DFT results

## K2Sn2Se5 [C2/c], -1% biaxial strain in the (010) plane
GGA-PBEsol results
longest K bond length in the first coordination shell: 4.126 Å
lattice strain perpendicular to the (010) planes: 1.278 %

## Sn2BiKO6 [No. 38]
GGA-PBE results
longest K bond length in the first coordination shell: 3.601 Å

## PdKCsBr4 [No. 47]
GGA-PBE results
longest K bond length in the first coordination shell: 3.519 Å

## K4Cl3Br [Pmmm], +2.4% biaxial strain in the (010) plane
LDA results
longest K bond length in the first coordination shell: 3.784 Å
lattice strain perpendicular to the (010) planes: -1.932 %

## KLaZr2O6 [Pmm2], at 2 GPa
GGA-PBEsol results
longest K bond length in the first coordination shell: 3.534 Å
volumetric change: -1.344 %

## Pt2LaKSb2 [No. 25], (001) plane strained biaxially by -1%
GGA-PBE results
longest K bond length in the first coordination shell: 3.501 Å
lattice strain perpendicular to the (001) planes: 0.916 %

## Au6KRbS4 [No. 8], -2.25% uniaxial deformation along [001]
GGA-PBE results
longest K bond length in the first coordination shell: 4.004 Å
average transverse strain: 1.046 %

## KNaNiF4 [Fmm2], -2% biaxial strain in the (110) plane
r²SCAN results
longest K bond length in the first coordination shell: 2.851 Å
lattice strain perpendicular to the (110) planes: 1.783 %

## FeKSe2 [No. 15], (001) plane strained biaxially by +3%
GGA-PBE results
remark: not the ground state
longest K bond length in the first coordination shell: 3.688 Å
lattice strain perpendicular to the (001) planes: -1.147 %

## HfMgK2O4 [No. 12], +1% uniaxial deformation along [001]
GGA-PBEsol results
longest K bond length in the first coordination shell: 2.702 Å
average transverse strain: -0.206 %

## KScZr2O6 [Amm2], at 8 GPa
GGA-PBEsol results
longest K bond length in the first coordination shell: 3.568 Å
volumetric change: -5.265 %

## GaLi3K2O4 [No. 14], (001) plane strained biaxially by -1.6%
GGA-PBE results
longest K bond length in the first coordination shell: 3.120 Å
lattice strain perpendicular to the (001) planes: 1.064 %

## Au3K2 [No. 71], (001) plane strained biaxially by +1.2%
r²SCAN results
longest K bond length in the first coordination shell: 3.927 Å
lattice strain perpendicular to the (001) planes: -0.829 %

## KRbS3 [No. 36], -1.5% uniaxial deformation along [001]
GGA-PBEsol results
longest K bond length in the first coordination shell: 3.681 Å
average transverse strain: 0.349 %

## K4Sb2O5 [No. 38], -2.4% uniaxial deformation along [001]
GGA-PBE results
longest K bond length in the first coordination shell: 2.930 Å
average transverse strain: 0.450 %

## KRbFBr [Pmmm], at 2 GPa
GGA-PBEsol results
longest K bond length in the first coordination shell: 3.704 Å
volumetric change: -7.857 %

## K2SnO3 [Pnma], +1.5% biaxial strain in the (100) plane
GGA-PBEsol results
longest K bond length in the first coordination shell: 3.088 Å
lattice strain perpendicular to the (100) planes: -0.491 %

## K3GaSe3 [P21/c], -3% biaxial strain in the (010) plane
GGA-PBE results
longest K bond length in the first coordination shell: 4.444 Å
lattice strain perpendicular to the (010) planes: 4.607 %

## Fe4SrKAs4 [No. 12]
GGA-PBEsol results
longest K bond length in the first coordination shell: 3.845 Å

## KH2PO3S [No. 8], (100) plane strained biaxially by +1%
GGA-PBEsol results
longest K bond length in the first coordination shell: 3.085 Å
lattice strain perpendicular to the (100) planes: -0.942 %

## Ti2LaKO6 [No. 38]
GGA-PBE results
longest K bond length in the first coordination shell: 2.946 Å

## Nb2TaK3O9 [No. 38], (100) plane strained biaxially by +1.5%
r²SCAN results
longest K bond length in the first coordination shell: 3.047 Å
lattice strain perpendicular to the (100) planes: -0.728 %